DFT results

* AlCl2 adsorbed on the (110) facet of Al3Ti with Al as the terminating layer: RPBE//rev-vdW-DF2 (remark: the same calculation in rev-vdW-DF2 missed its lab check) formation energy (against Al(s), HCl(g) and H2(g)) -2.84 eV
* loss of one I atom from adsorbed Hf(NH)I to the Hf/N-terminated HfN(100) surface, leaving Hf(NH)* and I*: RPBE//rev-vdW-DF2 (remark: the program warned about an electronic state; close to its periodic image, so may depend on the cell's size) activation barrier from the adsorbed reactant 0.81 eV
* clean Mo(110), bis(diethylamino)silane adsorbed on a full inhibitor layer of (dimethylamino)trimethylsilane (bound by SiMe3(NMe2) → SiC5H14N* + ½ H2; 2.0 per nm²), less one molecule per cell,, in-plane cell area 1.54 nm²: r2SCAN+rVV10 (remark: not checked against measurements) molecular adsorption energy (negative if bound) -3.42 eV
* monoclinic HfO2 [P21/c], H interstitial, charge 0, spin 1/2, about C1 symmetry, nucleus: H with 1 O at 1.80 Å and 2 Hf at 2.13 to 2.50 Å, part of the defect and with the most spin: HSE06 hybrid DFT (remark: this charge is never the stable one) principal ¹H hyperfine value (smallest in size) 1113 MHz, principal ¹H hyperfine value (middle in size) 1121 MHz, principal ¹H hyperfine value (largest in size) 1136 MHz
* O vacancy near the interface of monoclinic HfO2(001) on amorphous SiO2, 1.5 Å into the monoclinic HfO2 from interface 1, total charge +1, reaction: H in the O vacancy → the vacancy + H on a nearby anion: HSE06 hybrid DFT (remark: one path at one site in one model; not checked against measurements) forward barrier 2.37 eV, reverse barrier 0.57 eV, reaction energy (final less initial state) 1.79 eV
* clean Cu(111), (2,4-dimethylpentadienyl)(ethylcyclopentadienyl)ruthenium adsorbed, in-plane cell area 0.88 nm²: RPBE//r2SCAN+rVV10 (remark: not checked against measurements; crowded by its periodic images) molecular adsorption energy (negative if bound) 0.52 eV
* Pca2_1 ZrO2 (100) slab in vacuum (6 cation layers), polar axis along c, under +3% biaxial strain, clean surfaces: r2SCAN+rVV10 (remark: not checked against measurements; it may have no barrier to the lower form; only metastable; the k-mesh can miss a band edge) ionisation energy (face with the higher vacuum level) 7.33 eV, ionisation energy (face with the lower vacuum level) 7.18 eV, electron affinity (face with the higher vacuum level) 3.42 eV, electron affinity (face with the lower vacuum level) 3.27 eV, calculated band gap (counting any surface states) 3.9 eV
* low-density amorphous structure of InGaZnO4 at 4.75 grams per cubic centimetre, O atom (of a hydroxyl; neighbours Zn at 2.09 Å (which has 4 O), Zn at 2.11 Å (4 O), In at 2.26 Å (6 O); H at 0.975 Å; 0.98 Å from the defect) at interstitial H (charge +1; as a hydroxyl; nearest metals Zn at 2.4 Å, In at 2.5 Å, Zn at 2.6 Å, Ga at 3.3 Å and Ga at 3.7 Å), spectrum broadened by 1 eV, photon energies calibrated using the experimental ZnO peak: r2SCAN with half a core hole (remark: such values missed their lab check; a learned potential made the glass) onset of the O K-edge absorption (where the cross-section reaches 0.25 Mb) 533.71 eV, centroid of the O K-edge absorption (over 528 to 548 eV) 539.86 eV, peak energy of the O K-edge absorption (1st of 2 peaks) 538.2 eV, peak energy of the O K-edge absorption (2nd of 2 peaks) 542.2 eV
* clean Ga-adatom GaN(000-1)-(2×2) surface, reaction CH4(g) → CH3* + H* (dissociative adsorption; CH3 goes to the Ga adatom and H to the N rest atom) at an adatom and the nearest rest atom (bare Ga and bare N), in-plane supercell area 1.05 nm²: RPBE//r2SCAN+rVV10 (remark: not checked against measurements) adsorption energy before reaction (negative if bound) 0.09 eV, reaction energy (from the separated reactants to the product) -2.11 eV
* a 3-atom In cluster on α-cristobalite SiO2(101) with 4.9 F per nm², unreacted with the surface: rev-vdW-DF2 (remark: the same calculation in r2SCAN+rVV10 missed its lab check; rests on an intact structure that is metastable against reacting with the surface; the flat form isn't level) energy of the heaped or upright form less the flat-lying form 0.00 eV
* 16-formula-unit anatase TiO2 cell containing 1 substitutional Y_Ti and 1 interstitial H_i, lowest arrangement found, stress-free, space group Pm, the ideal anatase cell's axes a ≤ b, single domain at 0 K and fixed strain: r2SCAN+rVV10 with PBEsol's Born charges and ε∞ (remark: this method missed its lab check) mean static permittivity 44.9, static permittivity along a 54.3, static permittivity along b 53.1, static permittivity along c 27.2
* gas-phase dissociative ionization e⁻ + ZrCl3(NHtBu) → ZrCl2(NHtBu) + Cl⁺ + 2 e⁻: PBE0-D3(BJ)//ωB97X-D3(BJ) (remark: not checked against measurements) thermochemical threshold energy at 0 K 17.96 eV
* zinc-blende GaAs [F-43m], Zn on Ga's site, charge -1, no free-carrier scattering, 1e20 defects/cm³, 300 K, relaxation-time approximation: PBEsol (partly with r2SCAN force constants) + T-matrix and Boltzmann transport (remark: the same calculation in r2SCAN missed its lab check on dopants that give free carriers; the defect's scattering is probably a little low; the change in the bonds probably reaches beyond the atoms calculated) phonon frequency (below which 50% of the heat is carried) 1.6 THz, phonon mean free path (below which 50% of the heat is carried) 240 nm
* F-covered TiN(111) with all sites of the next N plane occupied by F, aniline adsorbed, 0.93 nm² supercell, gas pressure 10 Pa: transition-state theory on r2SCAN+rVV10 (remark: not checked against measurements) log10 of the equilibrium fractional coverage by the intact molecule, ignoring reactions (250 °C) -7.8
* amorphous Ga-Zn oxide (Ga:Zn = 5:1), O atom (neighbours Ga at 1.84 Å (which has 3 O), Ga at 1.87 Å (4 O), Ga at 1.94 Å (5 O); 2.93 Å from the defect) at an O vacancy holding one H (charge 0; as H on metal; the missing O was bonded to 2 Ga and 1 Zn; nearest metals Ga at 1.7 Å, Ga at 1.8 Å, Zn at 2.4 Å, Ga at 2.9 Å and Ga at 3.1 Å): r2SCAN meta-GGA (remark: not checked against measurements; a learned potential made the glass; this form is never the stable one in HSE06) isotropic ¹⁷O hyperfine coupling -39.6 MHz, principal ¹⁷O hyperfine value (smallest in size) -27.8 MHz, principal ¹⁷O hyperfine value (middle in size) -28.0 MHz, principal ¹⁷O hyperfine value (largest in size) -62.8 MHz
* clean W(110), reaction [CH3O3S]* + Mo(CO)6 → [CH3O3S]Mo(CO)5* + CO at a full inhibitor layer of methanesulfonic acid (bound by MeSO3H → CH3SO3* + ½ H2; 6.1 per nm²), 1.48 nm² supercell, gas pressure 10 Pa: transition-state theory on rev-vdW-DF2//r2SCAN+rVV10 (remark: not checked against measurements; with estimated vibrations) log10 of the net rate per site in s⁻¹, ignoring competing reactions (150 °C) -14.5, log10 of the net rate per site in s⁻¹, ignoring competing reactions (250 °C) -12.3, log10 of the net rate per site in s⁻¹, ignoring competing reactions (350 °C) -10.7